Simulation summary

According to r2SCAN+rVV10, Ta₂CTe₂ (space group P-3m1) has a worst-axis resistivity scaling figure of merit ρ_0 × λ of 194 ×10⁻¹⁶ Ω m².